DFT results

compound & case & theory & remark & reaction energy of ligand uptake [eV] \\
\hline
MgF$_2$(110) facet & reaction Mg(C2H5)* + F* + C2H6(g) → Mg(C2H5)2* + HF(g) at a top Mg atom (originally bonded to 5 F), in-plane supercell area: 1.58 nm2 & ωB97M-V//r²SCAN+rVV10 & not checked against measurements & 3.78 \\
GaF$_3$(01$\bar{1}$2) (6-fold coordinated site) & reaction Ga* + TMEDA(g) → Ga(TMEDA)* (TMEDA = tetramethylethylenediamine) at a top Ga atom (originally bonded to 6 F), in-plane supercell area: 2.01 nm2 & RPBE//r²SCAN+rVV10 & not checked against measurements & -0.46 \\
F-covered monoclinic HfO$_2$($\bar{1}$11), 18.3 F atoms/nm² & reaction Hf(CF3COO)2* + F* + CF3COOH(g) → Hf(CF3COO)3* + HF(g) at a top Hf atom (originally bonded to 6 F; already out on the surface, 6.3 Å from its lattice site), rebuilt surface geometry, in-plane cell area 1.31 nm² & rev-vdW-DF2//r²SCAN+rVV10 & not checked against measurements; includes a rearrangement of the surface; the surface has many rebuilt forms, and lower ones may exist; the surface is metastable, as it has a lower form & -0.11 \\
α-AlF$_3$(01$\bar{1}$2) at its sixfold-coordinated site & reaction Al(C2H5)2* + F* + C2H6(g) → Al(C2H5)3* + HF(g) at a top Al atom (originally bonded to 6 F), in-plane supercell area: 1.92 nm2 & RPBE//r²SCAN+rVV10 & not checked against measurements; a state may be metastable & 2.77 \\
amorphous form of HfF$_4$ & reaction Hf(C2H5)3* + F* + C2H6(g) → Hf(C2H5)4* + HF(g) at a top Hf atom (originally bonded to 6 F), in-plane supercell area: 1.39 nm2 & ωB97M-V//r²SCAN+rVV10 & not checked against measurements; one site of one small amorphous model & 4.02 \\